Simulation summary

amorphous In-Ga mixed oxide with a molar In-to-Ga ratio of 2:1, O atom (bonded to 2 In and 1 Ga at 1.90 to 2.21 Å), defect-free, quenched sample 3 by HSE06 on r²SCAN geometries (remark: such values missed their lab check; a learned potential made the glass) -> ¹⁷O quadrupole coupling constant (C_Q) 4.72 MHz